DFT results

DFT (LDA) run on tetragonal GeSiSn2 (P-4m2, tetragonal), +3.6% biaxial strain in the (001) plane, other dimensions held finished: strain energy = 27.19 meV/atom, average in-plane stress (tensile positive) = 4.193 GPa